Calculated properties

Within RPBE ΔSCF on r2SCAN+rVV10 geometries, a surface Ni atom (bonded to 4 Si, and to N and Co of the adsorbate; level with the adsorbate-free surface's top heavy atom) beside intact adsorbed Co(CO)3(NO) on bare NiSi(010), in the setting Pnma, whose b is the shortest axis (coverage 0.89 per nm²) (remark: its lab check passed, but had no case like this; the thin slab distorts; the surface is metastable, as it has a lower form; partly dissociated, with a bond stretched by over 18%; a bond of the surface opens) is found to have a Ni 2p3/2 CLS relative to the substrate component of -0.61 eV.